Simulation summary

CaTe [F-43m, cubic], temperature: 300 / r2SCAN / maximum directional lattice thermal conductivity at room temperature from the Boltzmann transport equation with r2SCAN 3.90 W m-1 K-1 / average LTC at room temperature excluding isotope scattering, from r2SCAN Boltzmann transport calculations 3.96 W m-1 K-1 / four-phonon scattering fraction for heat-carrying modes at room temperature from the Boltzmann transport equation with r2SCAN 19.4 % / phonon mean-free-path at a normalised accumulated thermal conductivity of 0.5 at room temperature (Peierls–Boltzmann equation, r²SCAN) 26.0 nm / a-axis lattice thermal conductivity at room temperature (r2SCAN, phonon BTE) 3.90 W m-1 K-1 / κ_lat,b (300 K, BTE, r2SCAN) 3.90 W m-1 K-1
(10-1)-oriented AgGe3Te4 surface [Pm, monoclinic] / r2SCAN / surface energy per unit area 0.20 J m-2
Y3ScO [Pm-3m, cubic] / Meep, on r2SCAN / wire-grid polarizer extinction ratio at 248 nm 13.2 dB / transmission of the wire grid at 248 nm 39 %
La2SiP [Cmcm, orthorhombic] / LDA / volume per atom 25.7 Å³/atom